BiAlTe$_{3}$ (P2$_{1}$/m, No. 11), (010) facet, slab thickness = 16.6 Å
functional: HSE06
ionization energy: 5.56 eV

Hf$_{3}$ZrSe$_{7}$Te (P3m1, No. 156), neutral vacancy on the Hf sublattice (site 2 of 3), 36-atom host supercell
functional: HSEsol
mean density of states in a window of roughly ±0.4 eV centred on E$_{F}$: 0.215 states/eV per atom

Fe$_{2}$Pt$_{3}$Ni (P4/mmm, No. 123), (110) facet, slab thickness = 7.6 Å
functional: EAM (force field)
E$_{surf}$: 2.61 J m⁻²

CdSnPSb (I212121), Fe substituting for Sn, 1 in 8
functional: r²SCAN
net spin magnetic moment per cell: 4.073 μ_B
maximum atom-resolved spin moment: 3.358 μ_B

RhCo (P4mm, No. 99), (110) facet, slab thickness = 3.7 Å
functional: HSE06
mean density of states in a window of roughly ±0.2 eV centred on E$_{F}$: 0.297 states/eV per atom
degree of spin polarisation around E$_{F}$: -6.36 %
maximum atom-resolved spin moment: 2.429 μ_B

Mg$_{4}$As$_{3}$ (I$\bar{4}$3d, No. 220), neutral native Mg interstitial, 56-atom host supercell
functional: r²SCAN
mean density of states in a window of roughly ±0.4 eV centred on E$_{F}$: 0.282 states/eV per atom

CsNaCd$_{2}$Sb$_{2}$ (P$\bar{3}$m1, No. 164), (11$\bar{2}$0) facet, slab thickness = 4.8 Å
functional: GGA-PBEsol
E$_{vac}$ − E$_{CBM}$: 2.77 eV

NbMo5Ir2 (P-4m2), neutral Nb vacancy, 32-atom cell
functional: HSE06
mean density of states in a window of roughly ±0.4 eV centred on E$_{F}$: 0.778 states/eV per atom